First-principles data

Crystal & Case & Functional & Remark & Result \\
\hline
the reaction H2* → 2 H* on Co/Si-terminated CoSi2(110) & - & rev-vdW-DF2 & - & length of the breaking H-H bond at the TS 1.38 Å; magnitude of the imaginary vibrational wavenumber at the saddle point, slab kept rigid 790 1/cm; transition-state net Bader charge of the adsorbate -0.19 e; ZPE difference between transition state and initial state -0.10 eV \\
water-induced Si–O bond scission in aqueous Si(OH)$_3$-OSiH$_3$ (a molecular model of SiO$_2$) & 1 further explicit water, in pure water, associative path & B3LYP-D4/C-PCM & this method missed its lab check & free energy rise between the two structures that determine the ωB97M-V barrier (25 °C) 119.6 kJ/mol \\